{"compound": "tetragonal LiAsTeO6", "space_group": "P4_2nm, tetragonal", "method": "DFT (r2SCAN)", "EST (hole) [eV]": 0.21, "self-trapped hole level depth [eV]": 1.31}
{"compound": "orthorhombic Al8O7Cl8", "space_group": "Cmm2, orthorhombic", "method": "r2SCAN+rVV10", "EST (hole) [eV]": 1.42, "self-trapped hole level depth [eV]": 2.85}
{"compound": "triclinic Cs6Ta5NbBrF35", "space_group": "P1, triclinic", "method": "r2SCAN+rVV10", "EST (hole) [eV]": 1.69, "self-trapped hole level depth [eV]": 3.35}
{"compound": "tetragonal SrPbMo2O8", "space_group": "I-4, tetragonal", "method": "r2SCAN+rVV10", "EST (hole) [eV]": 0.29, "self-trapped hole level depth [eV]": 1.01}